Relaxed structures from a DFT study of Nb on Si's site in SiGe (F-43m)

They can include metastable forms and reference structures, such as a clean host or a free molecule. Learned potentials proposed many of the starting structures, and made any amorphous part.

A periodic cell (Ge128NbSi127, net moment 1 μB), relaxed in r2SCAN:
256
Lattice="-11.0935 11.0935 11.0935 11.0935 -11.0935 11.0935 11.0935 11.0935 -11.0935" pbc="T T T"
Si 9.708 9.705 -9.707
Ge 8.322 8.319 -8.321
Si 9.708 6.932 -6.933
Si 6.936 9.706 -6.937
Ge 8.33 11.092 -5.558
Ge 8.321 5.545 -5.546
Ge 13.868 5.571 -5.515
Ge 11.093 8.32 -5.545
Si 4.159 4.159 -4.161
Si 9.705 4.162 -4.153
Si 6.934 6.932 -4.161
Si 9.707 9.707 -4.161
Si 6.949 12.482 -4.18
Si 15.256 4.163 -4.15
Si 12.477 6.95 -4.14
Ge 2.772 2.773 -2.773
Ge 8.317 2.774 -2.768
Ge 13.867 2.774 -2.768
Ge 5.547 5.546 -2.774
Ge 11.092 5.549 -2.768
Ge 8.32 8.319 -2.774
Ge 5.57 11.092 -2.805
Ge 5.545 16.639 -2.773
Si 4.153 1.387 -1.38
Si 9.705 1.387 -1.384
Si 15.254 1.386 -1.384
Si 1.386 4.161 -1.387
Si 6.931 4.161 -1.384
Si 12.479 4.161 -1.384
Si 4.158 6.933 -1.39
Si 9.705 6.935 -1.384
Si 6.933 9.708 -1.39
Si 4.189 12.477 -1.426
Si 6.931 15.252 -1.387
Si 4.158 18.025 -1.387
Ge 2.844 11.022 -0.094
Ge 2.769 -0.002 0.003
Ge 8.318 0 0.001
Ge 13.866 0 0.001
Ge 19.415 -0.001 0.002
Ge 0.003 2.775 0.003
Ge 5.544 2.774 0.002
Ge 11.093 2.773 0.001
Ge 16.641 2.773 0.001
Ge 2.772 5.548 -0.002
Ge 8.323 5.543 0.001
Ge 13.866 5.548 0.001
Ge 0.005 8.321 -0.003
Ge 5.557 8.309 -0.001
Ge 11.092 8.322 0.002
Ge 8.318 11.094 -0.001
Ge 5.545 13.861 -0.003
Ge 2.767 16.639 -0.003
Ge 0 19.412 -0.002
Si 4.158 -1.388 1.387
Si 9.708 -1.385 1.386
Si 15.251 -1.385 1.387
Si 1.386 1.387 1.387
Si 6.931 1.387 1.387
Si 12.48 1.387 1.387
Si 18.028 1.387 1.387
Si -1.385 4.162 1.387
Si 4.158 4.162 1.386
Si 9.708 4.158 1.388
Si 15.251 4.158 1.386
Si 1.386 6.933 1.387
Si 6.939 6.927 1.388
Si 12.48 6.935 1.387
Si 4.173 9.693 1.39
Si 9.705 9.709 1.386
Nb 1.386 12.48 1.387
Si 6.933 12.48 1.387
Si 4.173 15.267 1.383
Si 1.386 18.027 1.387
Ge 2.772 -2.775 2.775
Ge 8.323 -2.77 2.773
Ge 0.003 -0.002 2.771
Ge 5.544 -0.001 2.772
Ge 11.093 0 2.773
Ge 16.641 0 2.772
Ge -2.772 2.774 2.772
Ge 2.769 2.775 2.771
Ge 8.318 2.773 2.772
Ge 13.866 2.773 2.773
Ge 0 5.548 2.775
Ge 5.544 5.548 2.773
Ge 11.093 5.548 2.772
Ge 16.636 5.544 2.773
Ge 2.767 8.321 2.776
Ge 8.318 8.322 2.773
Ge 5.545 11.099 2.776
Ge -2.773 13.861 2.776
Ge 0.005 16.639 2.776
Ge -0.072 11.022 2.868
Ge 2.844 13.939 2.868
Si 4.158 -4.16 4.164
Si 1.386 -1.388 4.161
Si 6.931 -1.387 4.157
Si 12.479 -1.388 4.157
Si -1.381 1.387 4.154
Si 4.153 1.386 4.154
Si 9.705 1.386 4.157
Si 15.254 1.387 4.157
Si -4.159 4.161 4.157
Si 1.386 4.161 4.161
Si 6.93 4.161 4.157
Si 12.48 4.161 4.157
Si -1.386 6.933 4.164
Si 4.158 6.935 4.16
Si 9.706 6.936 4.157
Si -4.161 9.708 4.164
Si 1.383 9.677 4.2
Si 6.931 9.708 4.16
Si -1.417 12.477 4.2
Si 4.189 12.483 4.2
Si -4.159 15.252 4.16
Si 1.389 15.283 4.2
Ge 8.32 -5.546 5.548
Ge 5.547 -2.773 5.548
Ge 11.092 -2.776 5.541
Ge 16.643 -2.777 5.541
Ge 2.772 0 5.547
Ge 8.317 -0.001 5.541
Ge 13.867 -0.001 5.542
Ge 0 2.773 5.547
Ge 5.535 2.774 5.535
Ge 11.092 2.774 5.542
Ge 16.642 2.774 5.541
Ge -2.775 5.546 5.548
Ge 2.772 5.547 5.549
Ge 8.316 5.55 5.541
Ge 13.867 5.549 5.541
Ge -5.548 8.319 5.548
Ge 5.545 8.322 5.547
Ge 11.092 8.331 5.535
Ge 8.32 11.094 5.549
Ge -5.548 13.866 5.549
Ge -0.002 8.296 5.579
Ge -2.798 11.092 5.579
Ge 2.774 11.092 5.558
Ge -0.002 13.868 5.558
Ge 5.57 13.868 5.579
Si 9.707 -6.934 6.934
Si 6.934 -4.159 6.935
Si 12.477 -4.177 6.914
Si 4.159 -1.386 6.934
Si 9.705 -1.388 6.927
Si 15.256 -1.389 6.923
Si 1.386 1.387 6.934
Si 6.916 1.384 6.914
Si 12.48 1.387 6.926
Si -1.387 4.159 6.934
Si 4.159 4.159 6.933
Si 9.703 4.163 6.923
Si 15.254 4.162 6.927
Si -4.162 6.932 6.935
Si 6.932 6.934 6.932
Si 12.482 6.95 6.914
Si -6.935 9.707 6.934
Si -1.39 9.704 6.944
Si 4.161 9.705 6.94
Si 9.707 9.707 6.933
Si 1.386 12.48 6.941
Si 1.388 6.917 6.953
Si -4.177 12.483 6.953
Si 6.949 12.478 6.953
Ge 8.33 -8.319 8.332
Ge 5.549 -5.544 8.326
Ge 11.093 -5.547 8.318
Ge 2.774 -2.763 8.332
Ge 8.321 -2.772 8.32
Ge 13.868 -2.798 8.288
Ge -0.001 0.001 8.32
Ge 5.546 0 8.318
Ge 11.092 -0.001 8.309
Ge -2.774 2.773 8.318
Ge 2.773 2.773 8.32
Ge 8.295 2.775 8.288
Ge 13.868 2.775 8.309
Ge -0.002 5.536 8.332
Ge 5.545 5.547 8.319
Ge 11.091 5.571 8.288
Ge -2.777 8.317 8.326
Ge 2.774 8.317 8.326
Ge 8.319 8.321 8.319
Ge -5.558 11.093 8.332
Ge -0.001 11.093 8.325
Ge 5.549 11.092 8.326
Si 9.713 -9.708 9.713
Si 6.936 -6.933 9.71
Si 4.16 -4.157 9.71
Si 9.708 -4.158 9.707
Si 1.385 -1.38 9.713
Si 6.934 -1.385 9.707
Si 12.483 -1.416 9.667
Si -1.388 1.387 9.706
Si 4.16 1.387 9.706
Si 9.677 1.39 9.667
Si 1.387 4.153 9.713
Si 6.933 4.159 9.703
Si 12.477 4.19 9.667
Si -1.388 6.931 9.71
Si 4.16 6.932 9.71
Si 9.707 6.934 9.703
Si -9.707 9.706 9.706
Si -4.164 9.706 9.71
Si 1.386 9.705 9.71
Si 6.935 9.706 9.71
Ge 11.021 2.845 10.999
Ge 8.322 -5.546 11.094
Ge 5.547 -2.771 11.094
Ge 2.774 0.003 11.096
Ge 8.32 0.006 11.091
Ge -0.002 2.77 11.096
Ge 5.547 2.773 11.092
Ge -2.775 5.545 11.094
Ge 2.773 5.544 11.095
Ge 8.309 5.557 11.092
Ge -5.55 8.319 11.094
Ge -0.001 8.319 11.095
Ge 5.543 8.323 11.094
Si 6.927 -4.166 12.479
Si 4.161 -1.385 12.481
Si 9.692 -1.401 12.477
Si 1.386 1.387 12.48
Si 6.933 1.387 12.48
Si -1.389 4.158 12.481
Si 4.161 4.158 12.48
Si 9.692 4.174 12.484
Si -4.154 6.94 12.479
Si 1.386 6.931 12.48
Si 6.927 6.94 12.482
Ge 2.773 -2.771 13.865
Ge 8.309 -2.784 13.869
Ge -0.002 0.003 13.864
Ge 5.547 0 13.869
Ge -2.775 2.773 13.869
Ge 2.774 2.77 13.864
Ge -0.001 5.544 13.865
Ge 5.547 5.545 13.866
Ge -5.537 5.557 13.869
Ge 2.773 8.319 13.866
Si 1.387 -1.38 15.247
Si 1.385 4.153 15.247
Si 4.16 -4.158 15.251
Si -1.388 1.387 15.255
Si 4.16 1.387 15.255
Si -4.16 4.159 15.258
Si -1.388 6.932 15.251
Si 4.16 6.931 15.25
Ge 2.773 0.001 16.64
Ge -0.001 2.773 16.64
Ge 2.774 5.536 16.629
Si 1.386 1.387 18.027
Ge 2.772 -2.773 19.412
Ge 0 0 19.414

A periodic cell (Ge128NbSi127, charge -1, net moment 2 μB), relaxed in r2SCAN:
256
Lattice="-11.0935 11.0935 11.0935 11.0935 -11.0935 11.0935 11.0935 11.0935 -11.0935" pbc="T T T"
Ge 8.319 8.319 -8.319
Si 6.935 9.707 -6.935
Si 6.931 15.252 -6.933
Ge 8.331 11.094 -5.558
Ge 13.863 5.572 -5.521
Ge 5.547 8.319 -5.548
Ge 11.092 8.319 -5.546
Ge 5.547 13.867 -5.546
Si 15.256 4.163 -4.159
Si 6.935 6.931 -4.162
Si 4.162 9.704 -4.161
Si 9.708 9.707 -4.162
Si 6.95 12.479 -4.177
Si 4.155 15.249 -4.156
Si 12.48 6.951 -4.142
Ge 2.772 2.774 -2.772
Ge 8.319 2.774 -2.774
Ge 5.547 5.545 -2.774
Ge 11.092 5.547 -2.774
Ge 8.321 8.319 -2.774
Ge 5.571 11.097 -2.798
Ge 2.771 13.865 -2.766
Ge 5.544 16.638 -2.771
Si 4.152 1.387 -1.379
Si 15.253 1.387 -1.389
Si 1.387 4.162 -1.386
Si 6.935 4.158 -1.387
Si 12.48 4.16 -1.389
Si 4.162 6.933 -1.389
Si 9.708 6.931 -1.387
Si 6.934 9.704 -1.389
Si 4.185 12.465 -1.412
Si 9.704 12.479 -1.386
Si 6.929 15.249 -1.382
Si 4.155 18.023 -1.382
Si 1.385 20.798 -1.386
Ge 2.848 11.019 -0.074
Ge 2.769 -0.002 0.004
Ge 8.32 0.001 0
Ge 13.863 0.003 -0.002
Ge 19.414 -0.001 0.001
Ge 0.003 2.775 0.004
Ge 5.545 2.774 0.001
Ge 11.096 2.77 -0.002
Ge 16.639 2.772 0
Ge 2.773 5.55 0
Ge 8.331 5.535 0.001
Ge 13.865 5.546 0
Ge 0.001 8.327 0.002
Ge 5.571 8.295 0.004
Ge 11.092 8.321 0.001
Ge 8.316 11.093 0
Ge 5.54 13.865 0.002
Ge 2.771 16.634 0.002
Ge -0.001 19.41 0
Si 4.159 -1.389 1.388
Si 9.714 -1.379 1.387
Si 15.246 -1.379 1.387
Si 1.386 1.387 1.387
Si 6.933 1.387 1.387
Si 12.48 1.387 1.387
Si 18.026 1.387 1.387
Si -1.387 4.162 1.388
Si 4.159 4.162 1.386
Si 9.713 4.153 1.387
Si 15.246 4.153 1.387
Si 1.386 6.938 1.387
Si 6.95 6.916 1.386
Si 12.48 6.933 1.387
Si 4.185 9.681 1.372
Si 9.704 9.707 1.386
Nb 1.386 12.48 1.387
Si 6.928 12.48 1.387
Si 4.185 15.279 1.402
Si 1.386 18.022 1.387
Si -1.387 20.798 1.386
Ge 8.331 -2.762 2.773
Ge 13.865 -2.773 2.774
Ge 0.003 -0.002 2.77
Ge 5.545 -0.001 2.773
Ge 11.096 0.003 2.776
Ge 16.639 0.001 2.774
Ge -2.773 2.774 2.773
Ge 2.769 2.775 2.77
Ge 8.32 2.772 2.774
Ge 13.863 2.77 2.776
Ge -0.001 5.55 2.774
Ge 5.547 5.547 2.774
Ge 11.094 5.546 2.774
Ge 16.628 5.535 2.773
Ge 2.771 8.327 2.772
Ge 8.319 8.32 2.774
Ge -0.075 11.019 2.848
Ge 5.54 11.095 2.772
Ge -2.767 13.865 2.772
Ge 2.848 13.942 2.849
Ge 8.316 13.867 2.774
Ge 0.001 16.634 2.772
Ge 2.773 19.41 2.774
Si 4.162 -4.159 4.163
Si 9.708 -4.158 4.161
Si 1.387 -1.389 4.16
Si 6.935 -1.385 4.161
Si 12.48 -1.386 4.163
Si -1.38 1.387 4.153
Si 4.152 1.386 4.153
Si 9.707 1.387 4.163
Si 15.253 1.386 4.163
Si 1.385 4.162 4.16
Si 6.931 4.16 4.159
Si 12.479 4.16 4.163
Si -1.39 6.933 4.163
Si 4.155 6.937 4.156
Si 9.706 6.935 4.159
Si 15.251 6.931 4.161
Si -4.162 9.704 4.163
Si 1.371 9.681 4.186
Si 6.929 9.711 4.156
Si -1.413 12.465 4.186
Si 4.185 12.495 4.186
Si 9.704 12.481 4.16
Si -4.157 15.249 4.156
Si 1.401 15.279 4.186
Si -1.383 18.023 4.156
Ge 8.321 -5.546 5.548
Ge 5.547 -2.772 5.548
Ge 11.092 -2.774 5.548
Ge 2.772 -0.001 5.546
Ge 8.319 0 5.548
Ge 0 2.774 5.546
Ge 5.535 2.773 5.535
Ge -2.775 5.545 5.548
Ge 2.773 5.547 5.547
Ge 8.318 5.548 5.545
Ge 13.867 5.547 5.548
Ge -5.549 8.319 5.548
Ge 5.544 8.322 5.545
Ge 11.093 8.332 5.535
Ge 2.771 11.095 5.54
Ge 8.319 11.093 5.547
Ge -5.547 13.867 5.547
Ge 0.001 13.865 5.54
Ge -2.772 16.638 5.545
Ge 13.866 0 5.55
Ge 11.093 2.773 5.55
Ge 0.003 8.295 5.572
Ge -2.799 11.097 5.572
Ge 5.571 13.863 5.572
Si 9.708 -6.933 6.936
Si 6.935 -4.158 6.936
Si 12.48 -4.178 6.916
Si 4.16 -1.385 6.936
Si 9.71 -1.383 6.938
Si 1.386 1.387 6.934
Si 6.915 1.387 6.916
Si 12.48 1.387 6.938
Si -1.387 4.158 6.936
Si 4.158 4.16 6.932
Si 9.703 4.163 6.933
Si -4.163 6.931 6.936
Si 6.93 6.936 6.931
Si 12.479 6.951 6.916
Si -6.936 9.707 6.936
Si -1.39 9.704 6.935
Si 4.155 9.711 6.93
Si 9.706 9.709 6.932
Si 1.386 12.48 6.929
Si -1.383 15.249 6.93
Si -6.934 15.252 6.932
Si 1.385 6.916 6.951
Si -4.178 12.479 6.951
Si 6.95 12.481 6.951
Ge 8.331 -8.32 8.332
Ge 5.547 -5.546 8.322
Ge 11.092 -5.546 8.32
Ge 2.772 -2.762 8.332
Ge 8.322 -2.771 8.323
Ge 13.862 -2.798 8.295
Ge -0.001 0.001 8.321
Ge 5.547 0 8.32
Ge 11.094 0.001 8.327
Ge -2.775 2.774 8.32
Ge 2.773 2.772 8.321
Ge 8.294 2.77 8.295
Ge 0 5.535 8.332
Ge 5.544 5.548 8.319
Ge 11.097 5.572 8.295
Ge -8.32 8.319 8.32
Ge -2.775 8.319 8.322
Ge 2.773 8.32 8.32
Ge 8.318 8.322 8.319
Ge -5.559 11.094 8.332
Ge -0.001 11.093 8.317
Ge 5.547 11.093 8.32
Ge 2.773 13.867 8.317
Si 9.713 -9.707 9.714
Si 6.935 -6.933 9.709
Si 4.16 -4.158 9.709
Si 9.71 -4.156 9.711
Si 1.386 -1.379 9.714
Si 6.937 -1.383 9.711
Si 12.494 -1.412 9.682
Si 4.162 1.387 9.707
Si 9.681 1.402 9.682
Si 1.386 4.153 9.714
Si 6.932 4.163 9.704
Si 12.465 4.185 9.682
Si -1.387 6.931 9.709
Si 4.158 6.935 9.707
Si 9.703 6.934 9.704
Si -4.163 9.707 9.709
Si 1.385 9.707 9.705
Si 6.931 9.709 9.707
Si -1.387 12.479 9.705
Ge 11.018 2.848 11.019
Ge 8.319 -5.546 11.093
Ge 5.547 -2.774 11.093
Ge 2.775 0.003 11.097
Ge 8.326 0.001 11.095
Ge -0.002 2.77 11.097
Ge 5.549 2.773 11.094
Ge -2.775 5.547 11.093
Ge 2.773 5.546 11.095
Ge 8.294 5.572 11.098
Ge -5.547 8.319 11.093
Ge 0 8.321 11.093
Ge 5.535 8.332 11.094
Si 6.915 -4.178 12.481
Si 4.162 -1.386 12.481
Si 9.681 -1.412 12.495
Si 1.386 1.387 12.48
Si 6.937 1.387 12.48
Si -1.39 4.16 12.481
Si 4.162 4.16 12.48
Si 9.681 4.185 12.466
Si 1.386 6.933 12.48
Si -4.143 6.951 12.481
Si 6.915 6.951 12.48
Ge 2.773 -2.773 13.866
Ge 8.294 -2.798 13.863
Ge -0.002 0.003 13.864
Ge 5.549 0 13.867
Ge 2.775 2.77 13.864
Ge -0.001 5.546 13.866
Ge 5.547 5.547 13.868
Ge -5.522 5.572 13.863
Si 1.386 -1.379 15.247
Si 1.386 4.153 15.247
Si 4.162 1.386 15.253
Si -4.16 4.163 15.257
Si 4.16 6.931 15.252
Ge 2.773 0.001 16.64
Ge -0.001 2.772 16.64
Ge 2.772 5.535 16.629
Si 1.386 1.387 18.027
Ge 0 -0.001 19.415
